| formula | case | functional | remark | zero-point correction to the activation barrier (from the start of the path) [eV] | zero-point correction to the transition-state energy (relative to the separated reactants) [eV] |
|---|---|---|---|---|---|
| fluorine-covered rutile SnO2(110) slab with 4.7 atop and 4.7 bridge-site F atoms per nm² | etch step *SnF + *O + HF(g) + H2O(g) → *SnF-F + *O-H + H2O(g), where F is shared with Sn and Sn (HF splitting its H-F bond over SnF and O, with H2O as the proton's relay), 1.29 nm² supercell | r2SCAN+rVV10 | sensitive to the slab's thickness; the saddle covers only a later part of the step | 0.02 | 0.22 |